Compound  Symmetry  Case  Method  Remark  Result
MgCd₅S₅Se  P3m1  Sb on the Se site, 1 in 4  mBJ  doubtful: the moment doesn't fit the electron count, so bands are partly filled on this k-mesh  computed widest gap near the Fermi level 0.993 eV; computed gap between filled and empty levels 0.000 eV
AgCd₂GaS₄(100) surface  I-42m  5.7 Å film  hybrid DFT (HSE06)  -  electron affinity 4.31 eV
Ti₆FeIn₂  P-62m  W on the Ti site (13-fold site), 1 in 18  hybrid DFT (HSE06)  -  density of states within about 0.4 eV of the Fermi level 0.632 states/eV per atom
GdCuGa₃(100) surface  I4mm  4.1 Å film  PBEsol+SOC  doubtful  density of states within about 0.2 eV of the Fermi level 0.556 states/eV per atom